DFT results

Calculations on a (101) slab of Zr5AlPb2 in I4/mcm (t_film = 12.3 Å) with r2SCAN yield a surface energy of 1.59 J/m2.

With r2SCAN, we obtain for a (010) slab of MnIr5 in Cmmm (t_film = 11.4 Å) (remark: doubtful: it includes the strain energy of another functional's geometry) a surface energy of 2.97 J/m2.

Calculations on a (110) slab of MgTaPt2 in P4/mmm (t_film = 12.1 Å) with MS1 (remark: doubtful: it includes the strain energy of another functional's geometry) yield a surface energy of 2.14 J/m2.

With LDA, we obtain for a (10-10) slab of YNi2In in P6_3/mmc (t_film = 7.5 Å) (remark: doubtful: it includes the strain energy of another functional's geometry) a surface energy of 1.81 J/m2.

With r2SCAN, we obtain for a (11-20) slab of AgInSn in R3m (t_film = 6.7 Å) a surface energy of 0.31 J/m2.

With PET-OMAD-S (machine-learned potential), we obtain for the (010) surface of Hg3Zn2SeTe4 in Imm2 (6.6 Å film) a surface energy of 0.24 J/m2.

Calculations on a (100) slab of ordered CuIn0.5Al0.5SSe in C2 (t_film = 5.5 Å) with r2SCAN+SOC (remark: doubtful: it includes the strain energy of another functional's geometry) yield a surface energy of 0.85 J/m2.

With vdW-DF-C09, we obtain for the (010) surface of CaIrIn2 in Cmcm (10.4 Å film) (remark: doubtful: it includes the strain energy of another functional's geometry) a surface energy of 1.04 J/m2.

Calculations on a (010) slab of K2PdS2 in Cmc2_1 (t_film = 11.5 Å) with HSE06 yield a surface energy of 0.52 J/m2.

Calculations on the (100) surface of Ti4NbGa3 in I4/mcm (10.1 Å film) with SevenNet-l3i5 (machine-learned potential) yield a surface energy of 1.87 J/m2.

With EAM (force field), we obtain for a (110) slab of Co3Pt2Ni4 in C2/m (t_film = 9.7 Å) a surface energy of 2.61 J/m2.

Calculations on a (100) slab of In3NSb2 in I-4m2 (t_film = 8.4 Å) with r2SCAN yield a surface energy of 0.29 J/m2.

Calculations on a (111) slab of Sc2Ni6B in Fm-3m (t_film = 8.6 Å) with PET-OMat-S (machine-learned potential) yield a surface energy of 1.67 J/m2.

With HSE06, we obtain for a (100) slab of Hf3NiGe2 in Pnma (t_film = 10.6 Å) (remark: doubtful: it includes the strain energy of another functional's geometry) a surface energy of 1.95 J/m2.

With HSE06, we obtain for a (11-20) slab of LaZn2As2 in P-3m1 (t_film = 8.5 Å) (remark: doubtful: it includes the strain energy of another functional's geometry) a surface energy of 0.78 J/m2.

Calculations on a (100) slab of CaNiO3 in I4/mcm (t_film = 10.1 Å) with HSE06 (remark: doubtful: it includes the strain energy of another functional's geometry) yield a surface energy of 0.84 J/m2.

With PBEsol, we obtain for a (001) slab of Ba9Ga4 in I4/m (t_film = 8.4 Å) a surface energy of 0.43 J/m2.

Calculations on a (101) slab of VSn2 in I4/mcm (t_film = 8.3 Å) with r2SCAN yield a surface energy of 0.92 J/m2.

Calculations on a (100) slab of LaIrGeN in P4/nmm (t_film = 10.1 Å) with SevenNet-l3i5 (machine-learned potential) yield a surface energy of 1.04 J/m2.

With PET-MAD-S 1.6 (machine-learned potential), we obtain for a (100) slab of Fr2RbNbTe4 in I-42m (t_film = 18.4 Å) (remark: doubtful: the cells may differ in a second way, such as a distortion that only some of them made, so their differences needn't come from the stated change) a surface energy of 0.13 J/m2.

Calculations on a (0001) slab of NiAl6 in R-3 (t_film = 11.2 Å) with r2SCAN+rVV10 yield a surface energy of 1.07 J/m2.

Calculations on the (110) surface of B2 HfRu in Pm-3m (13.6 Å film) with r2SCAN yield a surface energy of 2.58 J/m2.

With LDA, we obtain for the (10-11) surface of YSi2 in P6/mmm (15.7 Å film) (remark: doubtful: it includes the strain energy of another functional's geometry) a surface energy of 0.85 J/m2.

Calculations on a (110) slab of tetragonal germanium monophosphide (t_film = 12.5 Å) with r2SCAN yield a surface energy of 0.60 J/m2.